DFT results

formula; symmetry; method; G_VRH [GPa]; polycrystalline Young's modulus (Hill) [GPa]
Sn5In; F222; PET-OMat-S (machine-learned potential); 8.55; 24.08